Computed values

Within r2SCAN+U, RbCoO2 [Pna21] is found to have a ΔE_f of -1.39 eV atom⁻¹.